Within r²SCAN, CoRuSb₆ (C2/m, No. 12) is found to have an atomic volume of 24.3 Å³/atom.
Within HSE06, RbBCl₃ (Pnnm, No. 58) is found to have a calculated direct gap E_g^dir of 6.34 eV and a calculated band-gap energy (incl. SOC) of 6.21 eV.
Within r2SCAN+rVV10, AgPb2Cl6 (P42/mnm) is found to have an Ag–Cl nearest-neighbor distance of 2.60 angstrom and a Pb–Cl nearest-neighbor distance of 2.80 angstrom.
La₂Pt₂Au₃ (C2/m, No. 12) was studied in r²SCAN, where its average volume of lanthanum atoms by Bader partitioning equals 20.5 Å³, its average volume of platinum atoms by Bader partitioning equals 23.3 Å³ and its average volume of gold atoms by Bader partitioning equals 22.3 Å³.
Fr₂TaAt₆ (I4/mmm, No. 139) was studied in r2SCAN+rVV10 shifted to the HSE06 gap, where its n_∞ equals 2.33, its optical dielectric constant equals 5.42, its index of refraction n for 589 nm light equals 2.77, its Δn (long-wavelength limit) equals 0.134, its 589 nm birefringence equals 0.414 and its E_onset (direct absorption, α = 1/μm) equals 2.17 eV.
Within r²SCAN, η6-Cu₅Sn₄ (C2, No. 5) is found to have a ΔE_f of 0.03 eV atom⁻¹.
Within r²SCAN, SmB₃O₆ (samarium metaborate) (C2/c, No. 15) is found to have an elastic stiffness C46 of 58.0 GPa.
IrH₂Br₆ (C2/c, No. 15) was studied in r2SCAN+rVV10, where its ΔE_f equals -0.24 eV atom⁻¹.